Calculated properties

| Crystal | Symmetry | Functional | Remark | Result |
|---|---|---|---|---|
| Ga4SbAs3 | No. 6 | GGA-PBEsol | - | volume per atom 24.1 Å3/atom |
| Ge4SnO5 | No. 79 | GGA-PBEsol | - | ΔHf -0.97 eV atom⁻¹ |
| Ti2Ru5 | R-3m | GAM | - | density of states N(E) averaged over approximately EF ± 0.2 eV 1.212 states/eV per atom |
| calcium palladium hydride Ca2PdH4 | No. 139 | r2SCAN meta-GGA | - | calculated lowest direct bandgap 0.892 eV |
| Li2CdGeS3Se | No. 8 | HSEsol | - | calculated lowest direct bandgap 3.008 eV |
| TaVCN | No. 166 | TPSS | - | density of states N(E) averaged over approximately EF ± 0.2 eV 0.395 states/eV per atom |
| copper tin antimonide Cu3Sn2Sb | No. 123 | WC | doubtful | density of states N(E) averaged over approximately EF ± 0.2 eV 0.407 states/eV per atom |
| C6H6N2OS2 | P21 | rVV10 | - | softest optical mode frequency at q = 0 (negative if unstable) 52.33 1/cm |